Calculated properties

At the r2SCAN+D4 level, α-HfNCl shows an energy of formation of -2.2 eV/atom.
At the r2SCAN level, Ce3SnN (space group Pm-3m) shows an energy of formation of -1.1 eV/atom.
According to r2SCAN, YCuZnP2 (space group P3m1, trigonal) has an energy of formation of -0.9 eV/atom.
At the r2SCAN+rVV10 level, Ca2BiI (space group R-3m, rhombohedral) shows an energy of formation of -1.4 eV/atom.
According to BEEF-vdW, YAgZnP2 (space group P3m1) has an energy of formation of -0.7 eV/atom.
According to HSE06, CuBe2GaTe4 (space group I-42m, tetragonal) has an energy of formation of -0.4 eV/atom.
According to r2SCAN+rVV10, Ba2BiI (space group R-3m) has an energy of formation of -1.6 eV/atom.
At the r2SCAN level, antiperovskite Ce3AlN (space group Pm-3m) shows an energy of formation of -0.9 eV/atom.